DFT results

MgInAlS4 in I-4 by DFT-r2SCAN -> elastic constant C$_{16}$ 0.9 GPa